Computed values

With r2SCAN+U, we obtain for Ni₃Mn₂V(PO₄)₆ (space group R3) a Drude plasma frequency of 0.52 eV, a r.m.s. Fermi speed of 0.61 ×10⁵ m/s, a ρ·λ of 122 ×10⁻¹⁶ Ω m², a lowest free-carrier plasma energy of 0.49 eV, a max. plasma freq. of 0.56 eV and a ρ_0λ along the best axis of 99.5 ×10⁻¹⁶ Ω m².
With r²SCAN, we obtain for Rh3Zn (space group Cmmm) a Drude plasma frequency of 6.95 eV, a r.m.s. Fermi speed of 5.50 ×10⁵ m/s, a ρ·λ of 5.99 ×10⁻¹⁶ Ω m², a lowest free-carrier plasma energy of 6.13 eV, a max. plasma freq. of 8.13 eV and a ρ_0λ along the best axis of 4.63 ×10⁻¹⁶ Ω m².
With r²SCAN, we obtain for La₃Ir₂Ga₃ (space group C2/m) a Drude plasma frequency of 3.08 eV, a r.m.s. Fermi speed of 4.68 ×10⁵ m/s, a ρ·λ of 25.4 ×10⁻¹⁶ Ω m², a lowest free-carrier plasma energy of 2.74 eV, a max. plasma freq. of 3.55 eV and a ρ_0λ along the best axis of 19.3 ×10⁻¹⁶ Ω m².
Calculations on Nd₃MnBi₅ (space group P6₃/mcm) with r2SCAN+rVV10 yield a Drude plasma frequency of 3.31 eV, a r.m.s. Fermi speed of 5.78 ×10⁵ m/s, a ρ·λ of 30.9 ×10⁻¹⁶ Ω m², a lowest free-carrier plasma energy of 2.22 eV, a max. plasma freq. of 4.80 eV and a ρ_0λ along the best axis of 17.0 ×10⁻¹⁶ Ω m².
With r²SCAN, we obtain for Fe5Co (space group Cmmm) a Drude plasma frequency of 6.31 eV, a r.m.s. Fermi speed of 5.64 ×10⁵ m/s, a ρ·λ of 9.34 ×10⁻¹⁶ Ω m², a lowest free-carrier plasma energy of 6.14 eV, a max. plasma freq. of 6.62 eV and a ρ_0λ along the best axis of 7.95 ×10⁻¹⁶ Ω m².
With r²SCAN, we obtain for Dy₂Ni₂Sn (space group P4/mbm) a Drude plasma frequency of 4.04 eV, a r.m.s. Fermi speed of 4.75 ×10⁵ m/s, a ρ·λ of 15.4 ×10⁻¹⁶ Ω m², a lowest free-carrier plasma energy of 3.31 eV, a max. plasma freq. of 5.21 eV and a ρ_0λ along the best axis of 10.3 ×10⁻¹⁶ Ω m².
With r²SCAN, we obtain for VMoCo6 (space group P4/mmm) a Drude plasma frequency of 3.61 eV, a r.m.s. Fermi speed of 3.73 ×10⁵ m/s, a ρ·λ of 17.3 ×10⁻¹⁶ Ω m², a lowest free-carrier plasma energy of 3.58 eV, a max. plasma freq. of 3.66 eV and a ρ_0λ along the best axis of 16.2 ×10⁻¹⁶ Ω m².
Calculations on Sc₂GaSi (space group P2₁/m) with r²SCAN yield a Drude plasma frequency of 3.54 eV, a r.m.s. Fermi speed of 3.81 ×10⁵ m/s, a ρ·λ of 15.7 ×10⁻¹⁶ Ω m², a lowest free-carrier plasma energy of 2.05 eV, a max. plasma freq. of 5.02 eV and a ρ_0λ along the best axis of 7.85 ×10⁻¹⁶ Ω m².
With r²SCAN, we obtain for Ni₈Pt₂Zn (space group C2/m) a Drude plasma frequency of 4.48 eV, a r.m.s. Fermi speed of 3.19 ×10⁵ m/s, a ρ·λ of 11.0 ×10⁻¹⁶ Ω m², a lowest free-carrier plasma energy of 4.22 eV, a max. plasma freq. of 4.64 eV and a ρ_0λ along the best axis of 9.41 ×10⁻¹⁶ Ω m².
Calculations on Sc3MgO (space group Pmmm) with r²SCAN yield a Drude plasma frequency of 3.14 eV, a r.m.s. Fermi speed of 3.30 ×10⁵ m/s, a ρ·λ of 17.9 ×10⁻¹⁶ Ω m², a lowest free-carrier plasma energy of 2.33 eV, a max. plasma freq. of 4.07 eV and a ρ_0λ along the best axis of 11.5 ×10⁻¹⁶ Ω m².
Calculations on Y₃Rh₂Cu (space group P4/mmm) with r²SCAN yield a Drude plasma frequency of 4.71 eV, a r.m.s. Fermi speed of 5.23 ×10⁵ m/s, a ρ·λ of 12.6 ×10⁻¹⁶ Ω m², a lowest free-carrier plasma energy of 4.64 eV, a max. plasma freq. of 4.75 eV and a ρ_0λ along the best axis of 11.6 ×10⁻¹⁶ Ω m².
With r²SCAN, we obtain for CaHfAu₂ (space group P4/mmm) a Drude plasma frequency of 4.68 eV, a r.m.s. Fermi speed of 5.66 ×10⁵ m/s, a ρ·λ of 13.7 ×10⁻¹⁶ Ω m², a lowest free-carrier plasma energy of 2.83 eV, a max. plasma freq. of 5.37 eV and a ρ_0λ along the best axis of 10.9 ×10⁻¹⁶ Ω m².
With r²SCAN, we obtain for Sc₃HfZr₄N₈ (space group R3̄m) a Drude plasma frequency of 6.37 eV, a r.m.s. Fermi speed of 8.41 ×10⁵ m/s, a ρ·λ of 10.7 ×10⁻¹⁶ Ω m², a lowest free-carrier plasma energy of 5.81 eV, a max. plasma freq. of 6.63 eV and a ρ_0λ along the best axis of 9.99 ×10⁻¹⁶ Ω m².
Calculations on V₂Mo₅Cr (space group Pbam) with r²SCAN yield a Drude plasma frequency of 5.65 eV, a r.m.s. Fermi speed of 6.43 ×10⁵ m/s, a ρ·λ of 10.7 ×10⁻¹⁶ Ω m², a lowest free-carrier plasma energy of 4.91 eV, a max. plasma freq. of 6.08 eV and a ρ_0λ along the best axis of 9.37 ×10⁻¹⁶ Ω m².
With r²SCAN, we obtain for La₂Pd₃ (space group Cmce) a Drude plasma frequency of 2.64 eV, a r.m.s. Fermi speed of 3.17 ×10⁵ m/s, a ρ·λ of 23.5 ×10⁻¹⁶ Ω m², a lowest free-carrier plasma energy of 2.24 eV, a max. plasma freq. of 2.94 eV and a ρ_0λ along the best axis of 19.2 ×10⁻¹⁶ Ω m².
Calculations on SrAuZn₂In (space group I4mm) with r²SCAN yield a Drude plasma frequency of 5.58 eV, a r.m.s. Fermi speed of 7.63 ×10⁵ m/s, a ρ·λ of 12.8 ×10⁻¹⁶ Ω m², a lowest free-carrier plasma energy of 5.23 eV, a max. plasma freq. of 5.74 eV and a ρ_0λ along the best axis of 11.4 ×10⁻¹⁶ Ω m².
Calculations on LiCa2Ge3 (space group Pnnm) with r²SCAN yield a Drude plasma frequency of 2.65 eV, a r.m.s. Fermi speed of 6.06 ×10⁵ m/s, a ρ·λ of 42.7 ×10⁻¹⁶ Ω m², a lowest free-carrier plasma energy of 0.68 eV, a max. plasma freq. of 4.08 eV and a ρ_0λ along the best axis of 18.1 ×10⁻¹⁶ Ω m².
Calculations on La₆RuAu₅ (space group Immm) with r²SCAN yield a Drude plasma frequency of 3.48 eV, a r.m.s. Fermi speed of 3.83 ×10⁵ m/s, a ρ·λ of 16.9 ×10⁻¹⁶ Ω m², a lowest free-carrier plasma energy of 3.29 eV, a max. plasma freq. of 3.62 eV and a ρ_0λ along the best axis of 15.8 ×10⁻¹⁶ Ω m².
With r2SCAN+rVV10, we obtain for Y₂ZnTe (space group Cmcm) a Drude plasma frequency of 2.82 eV, a r.m.s. Fermi speed of 3.57 ×10⁵ m/s, a ρ·λ of 23.3 ×10⁻¹⁶ Ω m², a lowest free-carrier plasma energy of 1.79 eV, a max. plasma freq. of 3.32 eV and a ρ_0λ along the best axis of 17.0 ×10⁻¹⁶ Ω m².
Calculations on Th5Sn3 (space group P63/mcm) with r²SCAN yield a Drude plasma frequency of 2.76 eV, a r.m.s. Fermi speed of 3.91 ×10⁵ m/s, a ρ·λ of 27.6 ×10⁻¹⁶ Ω m², a lowest free-carrier plasma energy of 2.35 eV, a max. plasma freq. of 3.43 eV and a ρ_0λ along the best axis of 19.7 ×10⁻¹⁶ Ω m².
With r²SCAN, we obtain for VNiIr₆ (space group Fmmm) a Drude plasma frequency of 5.46 eV, a r.m.s. Fermi speed of 4.17 ×10⁵ m/s, a ρ·λ of 7.66 ×10⁻¹⁶ Ω m², a lowest free-carrier plasma energy of 4.74 eV, a max. plasma freq. of 6.08 eV and a ρ_0λ along the best axis of 7.12 ×10⁻¹⁶ Ω m².
With r²SCAN, we obtain for Er₁₂Re₅C₁₅ (space group P6̄2m) a Drude plasma frequency of 1.56 eV, a r.m.s. Fermi speed of 2.70 ×10⁵ m/s, a ρ·λ of 58.8 ×10⁻¹⁶ Ω m², a lowest free-carrier plasma energy of 1.37 eV, a max. plasma freq. of 1.65 eV and a ρ_0λ along the best axis of 55.5 ×10⁻¹⁶ Ω m².
Calculations on YRhSn₃ (space group I4mm) with r²SCAN yield a Drude plasma frequency of 3.43 eV, a r.m.s. Fermi speed of 5.96 ×10⁵ m/s, a ρ·λ of 26.1 ×10⁻¹⁶ Ω m², a lowest free-carrier plasma energy of 3.41 eV, a max. plasma freq. of 3.44 eV and a ρ_0λ along the best axis of 23.5 ×10⁻¹⁶ Ω m².
Calculations on TiRhAl (space group P6₃/mmc) with r²SCAN yield a Drude plasma frequency of 3.71 eV, a r.m.s. Fermi speed of 4.39 ×10⁵ m/s, a ρ·λ of 16.8 ×10⁻¹⁶ Ω m², a lowest free-carrier plasma energy of 3.09 eV, a max. plasma freq. of 3.99 eV and a ρ_0λ along the best axis of 14.3 ×10⁻¹⁶ Ω m².